1. 4H-SiC in P63mc, Al on Si's site next to O on C's site, 4H polytype, charge 0, spin 1/2, on the hexagonal site of C and the quasi-cubic site of Si, about C1 symmetry, nucleus: C with 4 Si at 1.87 to 1.89 Å, 4.6 Å from the atom with the most spin: HSE06 isotropic HFCC for ¹³C 19.6 MHz, axial component b of the carbon-13 hyperfine tensor (A∥ = a + 2b) 1.57 MHz, Voronoi spin population of the atom 0.017 electrons, spin-up minus spin-down s occupation in the atom's PAW sphere 0.003 electrons, integrated p spin density inside the atomic PAW sphere 0.008 electrons